Computed values

At the r²SCAN level, the (10-14) surface of Ba3SrSb2O9 in P63/m shows a specific surface energy of 0.94 J/m².
According to r²SCAN, the (001) surface of LaNiAg in Pnma (no spin) has a specific surface energy of 1.09 J/m².